Computed values

compound  space group  system  functional  remark  result
TiBiFe2O6  #146  -0.8% axial strain in the [0001] direction  MACE-MPA-0 (machine-learned potential)  -  energy difference ΔE with respect to the unstrained lattice 0.263 meV/atom; axial stress under uniaxial loading (tensile positive) -0.836 GPa
Cd4HgS5  Imm2  +1% biaxial strain in the (001) plane  HSE06+D3(BJ)  doubtful: it includes the strain energy of another functional's geometry  energy difference ΔE with respect to the unstrained lattice 0.493 meV/atom
gamma-GaSe  -  +1.2% equibiaxial strain in (0001)  PET-OMAD-S+D3(BJ) (machine-learned potential)  -  energy difference ΔE with respect to the unstrained lattice 2.281 meV/atom; mean biaxial stress (tension positive) 1.323 GPa
HfSn2  P6222  +2.4% biaxial strain in the (0001) plane, other dimensions held  PET-OMat-S (machine-learned potential)  -  energy difference ΔE with respect to the unstrained lattice 13.87 meV/atom; mean biaxial stress (tension positive) 3.772 GPa
ordered Sn0.25Si0.75O2  #12  -2% axial strain in the [010] direction  PET-MAD-S 1.6 (machine-learned potential)  -  energy difference ΔE with respect to the unstrained lattice 5.864 meV/atom; axial stress under uniaxial loading (tensile positive) -10.98 GPa
beta-Ti3Au  -  +0.8% equibiaxial strain in (001)  EAM (force field)  -  energy difference ΔE with respect to the unstrained lattice 1.539 meV/atom; mean biaxial stress (tension positive) 1.650 GPa
Fe2AlB2 MAB phase  -  under biaxial strain of +1% in the (100) plane, other dimensions fixed  SevenNet-l3i5 (machine-learned potential)  -  energy difference ΔE with respect to the unstrained lattice 1.982 meV/atom; mean biaxial stress (tension positive) 3.466 GPa
NbWS3Te  #156  under biaxial strain of -3% in the (0001) plane, other dimensions fixed  PBE+D3(BJ)  doubtful  energy difference ΔE with respect to the unstrained lattice 20.86 meV/atom
orthorhombic PtSi  -  +3% axial strain in the [001] direction  PET-OMat-S (machine-learned potential)  -  energy difference ΔE with respect to the unstrained lattice 8.018 meV/atom; axial stress under uniaxial loading (tensile positive) 5.520 GPa
ReMn2Cu3Al6  #12  under uniaxial strain of +4.5% in the [001] direction, other dimensions fixed  PET-OMat-S (machine-learned potential)  -  energy difference ΔE with respect to the unstrained lattice 16.70 meV/atom; axial stress under uniaxial loading (tensile positive) 8.146 GPa
CoCuGe2  #31  under biaxial strain of +1% in the (100) plane, other dimensions fixed  SevenNet-0 (machine-learned potential)  -  energy difference ΔE with respect to the unstrained lattice 2.336 meV/atom; mean biaxial stress (tension positive) 2.588 GPa
Hf2ZrNbO8  Amm2  +1.5% uniaxial strain along [100]  PBEsol  -  energy difference ΔE with respect to the unstrained lattice 1.808 meV/atom; axial stress under uniaxial loading (tensile positive) 3.774 GPa